GaAlSb2 [P-4m2], B on Sb's site, an ordered alloy / HSE06 / nearest-neighbor B-Ga distance (charge state -2) 2.12 Å / Δr(B) from the lattice site, q = -2 0.03 Å